DFT results

compound, space group, theory, theoretical electronic band gap [eV]
CdIn3Sb4, P-43m, r2SCAN meta-GGA, 0.00